DFT results

Crystal	Space group	Method	Remark	Excess enthalpy over a mechanical mixture of Cmc21 Al$_4$CO$_4$ and Cmc21 Al$_4$CS$_4$ [meV/atom]
monoclinic Al$_8$C$_2$S$_7$O	Cm	AM05	doubtful: it includes the strain energy of another functional's geometry	66.88
triclinic Al$_8$C$_2$S$_5$O$_3$	P1	MACE-MPA-0 (machine-learned potential)	doubtful: the cell and its end members may not have kept one structure	78.64